Crystal  System  Method  Remark  ΔE_B(Hf 4f7/2) relative to the substrate line [eV]  Initial-state component of the Hf 4f7/2 binding energy shift with respect to the substrate line [eV]  Hf 4f7/2 XPS shift due to final-state effects, measured from the substrate's own peak [eV]
clean m-HfO2(-111)  surface Hf atom (bonded to 5 O, and to 2 F of the adsorbate; 0.8 Å below the adsorbate-free surface's top heavy atom) beside reacted WF6 (split into F5W (on Hf and O) and F (on Hf)), coverage 0.76 per nm²  r2SCAN ΔSCF on r2SCAN+rVV10 geometries  its lab check passed, but had no case like this; other products may be lower; less sure for a transition metal in a compound  0.59  0.41  0.18